DFT results

Compound & Symmetry & Theory & Remark & E_form [eV/atom] \\
\hline
YNi2Al2 & I4/mmm, No. 139 & r2SCAN+rVV10 & - & -0.6 \\
Ti3AlN & Cmcm, No. 63 & r2SCAN & - & -1.1 \\
Zr2CuAg3Si4 & C222 & PET-OMAD-S (machine-learned potential) & - & -0.3 \\
La5Ga2 & Ibam, No. 72 & MACE-MPA-0 (machine-learned potential) & - & -0.3 \\
BaPdSbO6 & P312, No. 149 & PBEsol & - & -1.4 \\
InAl5P2Sb4 & Cm, No. 8 & r2SCAN+D4 & doubtful: it includes the strain energy of another functional's geometry & -0.3 \\
LaYAsSb & R3m, No. 160 & vdW-DF-cx & doubtful: it includes the strain energy of another functional's geometry & -1.4 \\
Hg2Mg5CdTe8 & Pm & HSE06 & doubtful: it includes the strain energy of another functional's geometry & -0.8 \\
Y2Ni3 & Cmce, No. 64 & LDA & doubtful: it includes the strain energy of another functional's geometry & -0.4 \\
Ba2Au2Sn & Immm, No. 71 & HSE06 & doubtful: it includes the strain energy of another functional's geometry & -0.7 \\
Ti5V7 & P-3m1, No. 164 & r2SCAN & - & 0.1 \\
In3PSb2 & Cm, No. 8 & HSE06 & doubtful: it includes the strain energy of another functional's geometry & -0.2 \\